Formula, Symmetry, System, Theory, Remark, ⁹¹Zr dipolar hyperfine term T (A∥ = a_iso + 2T) [MHz]
monoclinic zirconium(IV) oxide, P2₁/c, "Pt(Zr), charge +1, spin 1/2, about C1 symmetry, nucleus: Zr with 7 O at 2.03 to 2.38 Å, 2.38 Å from the atom with the most spin", r²SCAN on HSE06 geometries, hardly checked against measurements for such a metal; the isotropic part lacks core polarization; in a test radical the isotropic part was over 25% off the all-electron value, 0.32